The (101) surface of IrAuSn4 (P4/mmm) (15.0 Å film) was studied in GGA-PBEsol, where its density of states within about 0.2 eV of the Fermi level equals 0.421 states/eV per atom.

The (110) surface of VW3 (Fm-3m) (8.8 Å film) was studied in WC (remark: doubtful), where its density of states within about 0.2 eV of the Fermi level equals 0.717 states/eV per atom.

The (101) face of La4Y4Sc (I4/mmm, No. 139) (film 9.1 angstroms in thickness) was studied in PBEsol+SOC, where its density of states within about 0.2 eV of the Fermi level equals 2.052 states/eV per atom.

Within LDA, the (100) face of ScCoC2 (P4/nmm, No. 129) (film 11.6 angstroms in thickness) is found to have a density of states within about 0.2 eV of the Fermi level of 0.289 states/eV per atom.

Within LDA, the (110) face of NiCuAl2 (Fm-3m, No. 225) (film 8.2 angstroms in thickness) is found to have a density of states within about 0.2 eV of the Fermi level of 0.434 states/eV per atom.

Within HSE, the (110) face of MgGa2 (I4/mmm, No. 139) (film 6.4 angstroms in thickness) (remark: doubtful) is found to have a density of states within about 0.2 eV of the Fermi level of 0.324 states/eV per atom.

Within r²SCAN, the (001) face of FePdSb4 (P2_1/c, No. 14) (film 6.4 angstroms in thickness) is found to have a density of states within about 0.2 eV of the Fermi level of 0.470 states/eV per atom, a spin polarisation near the Fermi level of -6.31 % and a largest spin moment on one atom of 2.271 μB.

Within rev-vdW-DF2, an isolated sheet of Td-WTe2 (layer count 1) is found to have a density of states within about 0.2 eV of the Fermi level of 0.162 states/eV per atom.

Within GGA-PBEsol, NbW4Mo2 (Fmm2) is found to have a density of states within about 0.2 eV of the Fermi level of 0.442 states/eV per atom, a shear modulus (Hill average) of 130.7 GPa, a Young's modulus (Hill average) of 340.4 GPa, a Poisson's ratio (Hill average) of 0.303, a longitudinal speed of sound in a polycrystal of 5.493 km/s and a transverse speed of sound in a polycrystal of 2.922 km/s.

Within MS-B86bl, a film, in (111) orientation, of VRu3 (~9 Å thick) is found to have a density of states within about 0.2 eV of the Fermi level of 0.954 states/eV per atom.

Within r²SCAN, the (100) face of Co3PtNi2 (C2/m, No. 12) (film 11.4 angstroms in thickness) is found to have a density of states within about 0.2 eV of the Fermi level of 0.967 states/eV per atom, a spin polarisation near the Fermi level of -69.48 % and a largest spin moment on one atom of 2.119 μB.

The (100) face of Pt2GeSi (Pmma, No. 51) (film 9.8 angstroms in thickness) was studied in r2SCAN+rVV10, where its density of states within about 0.2 eV of the Fermi level equals 0.166 states/eV per atom.

Within r²SCAN, a film, in (001) orientation, of LaRuSn (film thickness ~10 Å, plane indexed on the ordered lattice, Lu replacing the outermost La atoms) is found to have a density of states within about 0.2 eV of the Fermi level of 0.609 states/eV per atom.

Within SCAN+rVV10, the (100) face of MgY2Cu2 (P4/mbm, No. 127) (film 3.8 angstroms in thickness) (remark: doubtful) is found to have a density of states within about 0.2 eV of the Fermi level of 0.756 states/eV per atom.

The (110) face of Fe4NiAl5 (P4/mmm, No. 123) (film 8.1 angstroms in thickness) was studied in r²SCAN, where its density of states within about 0.2 eV of the Fermi level equals 0.478 states/eV per atom, its spin polarisation near the Fermi level equals -34.83 % and its largest spin moment on one atom equals 2.746 μB.

A film, in (110) orientation, of Y3Zn2Ga (≈8 Å thick, Ga → Sn substitution at the outermost Ga sites) was studied in HSEsol, where its density of states within about 0.2 eV of the Fermi level equals 0.564 states/eV per atom.

The (110) surface of PtNiZn3 (C2/c) (8.2 Å film) was studied in WC, where its density of states within about 0.2 eV of the Fermi level equals 0.371 states/eV per atom.

Within OFR2, CaY2Cu (P4/mmm) is found to have a density of states within about 0.2 eV of the Fermi level of 1.050 states/eV per atom and a mean Fermi velocity of 2.629 10⁵ m/s.

Within HSE, Y2ScRh3 (Cmmm, No. 65) (remark: doubtful) is found to have a density of states within about 0.2 eV of the Fermi level of 0.322 states/eV per atom.

The (11-20) face of SrMgAgZn (R3m, No. 160) (film 9.3 angstroms in thickness) was studied in WC, where its density of states within about 0.2 eV of the Fermi level equals 0.662 states/eV per atom.

The (11-20) face of BaAuGa2 (R-3m, No. 166) (film 4.4 angstroms in thickness) was studied in TM, where its density of states within about 0.2 eV of the Fermi level equals 1.058 states/eV per atom.

Pd2AuIn2 (P4/mbm, No. 127) was studied in v2-sregTM, where its density of states within about 0.2 eV of the Fermi level equals 0.327 states/eV per atom.

Within r²SCAN, the (100) face of ScGeTe (P4/nmm, No. 129) (film 13.4 angstroms in thickness) is found to have a density of states within about 0.2 eV of the Fermi level of 0.533 states/eV per atom.

Pd2NiGe4 (R-3m, No. 166) was studied in HSE, where its density of states within about 0.2 eV of the Fermi level equals 0.300 states/eV per atom.

A film, in (001) orientation, of Cu2Al (~8 Å thick ({0001} of the parent hexagonal lattice), outermost Al replaced by Ti) was studied in r²SCAN, where its density of states within about 0.2 eV of the Fermi level equals 0.497 states/eV per atom.

Within HSE, a film, in (100) orientation, of Pt2Al (≈11 Å thick, Pt → Au substitution at the outermost Pt sites) is found to have a density of states within about 0.2 eV of the Fermi level of 0.325 states/eV per atom.

MgPt5Ag2 (I4/mmm, No. 139) was studied in WC, where its density of states within about 0.2 eV of the Fermi level equals 0.787 states/eV per atom.

Within GGA-PBEsol, InAlS2 (I4/mcm, No. 140) is found to have a density of states within about 0.2 eV of the Fermi level of 0.057 states/eV per atom, a shear modulus (Hill average) of 26.88 GPa, a Young's modulus (Hill average) of 66.00 GPa, an elastic constant C11 of 74.27 GPa, an elastic constant C12 of 24.50 GPa and an elastic constant C13 of 11.66 GPa.

The (001) face of Ca4IrPt (C2/c, No. 15) (film 7.8 angstroms in thickness) was studied in LDA, where its density of states within about 0.2 eV of the Fermi level equals 0.547 states/eV per atom.

The (001) surface of rock-salt ScAs (Fm-3m) (8.1 Å film) was studied in r2SCAN+SOC, where its density of states within about 0.2 eV of the Fermi level equals 0.089 states/eV per atom.

The (110) face of Ta5Mo (P4/mmm, No. 123) (film 6.9 angstroms in thickness) was studied in HISS, where its density of states within about 0.2 eV of the Fermi level equals 0.884 states/eV per atom.

The (110) surface of Y4AgZn (P4/mmm) (12.5 Å film) was studied in optB86b-vdW, where its density of states within about 0.2 eV of the Fermi level equals 1.422 states/eV per atom.